Computed values

Task: estimate the r2SCAN result for Zn₃BaRb₂F₁₂ [R-3m, #166].
Answer: quadrupole coupling size (Ba) 39.1 MHz, highest NQR line (Ba) 19.6 MHz, field gradient Vzz (Zn) 2.88 ×10²¹ V/m², field gradient's asymmetry (Zn) 0.54, quadrupole coupling size (Zn) 8.49 MHz and highest NQR line (Zn) 2.42 MHz

Q: What does r2SCAN give for Cr₂W [Fd-3m, #227]?
A: The states at the Fermi level per eV per atom of its element (W 5d) is 1.43 and the states at the Fermi level per eV per atom of its element (Cr 3d) is 1.17.

Q: What does r2SCAN give for Ti2Pd2Cu2GaAl [P-4m2]?
A: The unscreened plasma energy of free electrons is 3.22 eV, the lowest plasmon is 14.62 eV, the sunlight absorbed by an opaque piece is 49 %, the daylight through a 10 nm film is 33 %, the width of hyperbolic range is 0.00 eV and the mean interband ε2 from 800 to 2500 nm is 32.

Q: What does r2SCAN+rVV10 give for Bi₃La₄Sb [P2/c, #13]?
A: The states at the Fermi level is 0.073 per eV per atom.

Task: estimate the r2SCAN result for Al₂Zr₃ [P4/mbm, #127].
Answer: states at the Fermi level per eV per atom of its element (Zr 4d) 1.31 and states at the Fermi level per eV per atom of its element (Al 3p) 0.22

Q: What does r2SCAN give for Al₄GaNi₅ [P4/mmm, #123]?
A: The absorption of a small sphere in water (400 to 700 nm) is 20 μm²/μm³ and the absorption of a small sphere in water (700 to 1350 nm) is 10 μm²/μm³.

Q: What does r2SCAN give for Eu₂H₂BrCl [P4mm, #99]?
A: The electron effective mass is 0.63 m_e.

Q: What does r2SCAN give for Ga₄In₂La₃ [C2/m, #12]?
A: The resistivity times mean free path along worst axis is 31.1 ×10⁻¹⁶ Ω m².

Q: What does r2SCAN+rVV10 give for Sb₄O₂S₃ [P-1, #2]?
A: The calculated least direct gap is 0.75 eV and the calculated band gap with spin-orbit coupling is 0.74 eV.

Experiment gives CdO (cubic, Fm-3m) a formation enthalpy of -254.6 kJ/mol (293 K).
Q: What does r2SCAN give for cadmium(II) oxide [R3m, #160]?
A: The formation energy is -1.17 eV/atom.

Task: estimate the r2SCAN result for AgNi₄Sc [F-43m, #216].
Answer: interband ε2 (3 eV) 10 and interband ε2 (5 eV) 7.9

Task: estimate the r2SCAN shifted to the HSE06 gap result for Cu₃Ba₆N₅ [P4₂mc, #105].
Answer: calculated onset above band gap 0.54 eV, onset of direct absorption at 10 per μm 2.08 eV, direct absorption at 589 nm 11 per μm and efficiency of an ideal solar cell 0.5 μm thick by direct absorption 19.2 %

Q: What does r2SCAN+U+rVV10 give for MnFr₂Cl₄ [I4/mmm, #139]?
A: The sizes of spin moments (with spin-orbit coupling, Mn) is 4.47 μB.

Task: estimate the r2SCAN result for Ga₃NiSc₆ [P2₁/m, #11].
Answer: states at the Fermi level per eV per atom of its element (Sc 3d) 0.86, states at the Fermi level per eV per atom of its element (Ni 3d) 0.27, states at the Fermi level per eV per atom of its element (Ga 4s) 0.018 and states at the Fermi level per eV per atom of its element (Ga 4p) 0.26

Task: estimate the r2SCAN result for HoSF [P4/nmm].
Answer: bulk over shear modulus 1.85, longitudinal sound speed 5.23 km/s, transverse sound speed 2.93 km/s, mean sound speed 3.26 km/s, Debye temperature 387 K and minimum lattice thermal conductivity 0.98 W/(m K)

Q: What does r2SCAN+U give for MnCsPO₃F₃ [C222₁, #20]?
A: The electron mass (along b) is 4.5 m_e and the electron mass (along a) is 6.2 m_e.

Task: estimate the r2SCAN result for ZnPd₃Zr₂ [P4mm, #99].
Answer: mean Bader charge (Zr) 1.67 e, mean Bader charge (Pd) -1.03 e and mean Bader charge (Zn) -0.26 e

Task: estimate the r2SCAN result for Ru₃Fe [Pmmn, #59].
Answer: formation energy 0.09 eV/atom

Task: estimate the r2SCAN result for SnCu₆Pd₁₂ [R-3, #148].
Answer: electrons per atom (filled shells, Sn 5p) 2.5 and band centre from the Fermi level (filled shells, Sn 5p) -4.31 eV

Q: What does r2SCAN give for Sc6PdP2S3 [C2/m]?
A: The elastic constant (C44) is 82.5 GPa, the elastic constant (C55) is 46.1 GPa, the elastic constant (C66) is 45.9 GPa, the elastic constant (C15) is 18.2 GPa, the elastic constant (C25) is -9.2 GPa and the elastic constant (C35) is -8.6 GPa.

Q: What does r2SCAN+U give for Nb₃CrSr₄O₁₂ [Im-3m, #229]?
A: The electrons per atom (filled shells, Cr 3d) is 4.1, the band centre from the Fermi level (filled shells, Cr 3d) is -4.39 eV, the electrons per atom (filled shells, Nb 4d) is 2.8, the band centre from the Fermi level (filled shells, Nb 4d) is -6.20 eV, the electrons per atom (filled shells, O 2p) is 5.1 and the band centre from the Fermi level (filled shells, O 2p) is -5.72 eV.

Task: estimate the r2SCAN result for LaScMg4 [Cm].
Answer: states at the Fermi level per eV per atom of its element (La 5d) 1.15, states at the Fermi level per eV per atom of its element (La 4f) 0.11 and states at the Fermi level per eV per atom of its element (Sc 3d) 1.28

Q: What does r2SCAN give for Y3Co4Al4 [I-43m]?
A: The electrons per atom (filled shells, Y 4d) is 2.2, the band centre from the Fermi level (filled shells, Y 4d) is -2.13 eV, the electrons per atom (filled shells, Co 3d) is 8.0, the band centre from the Fermi level (filled shells, Co 3d) is -1.72 eV, the electrons per atom (filled shells, Al 3p) is 2.3 and the band centre from the Fermi level (filled shells, Al 3p) is -2.41 eV.

Q: What does r2SCAN+U give for NpUBa₂O₆ [P-1, #2]?
A: The electron density of states mass is 1.3 m_e, the effective density of conduction states at 300 K is 3.8e+19 per cm³, the distance to the next conduction band of its spin is 0.01 eV, the distance to the conduction bottom of the other spin is 0.50 eV, the hole mass is 2.6 m_e and the hole density of states mass is 1.6 m_e.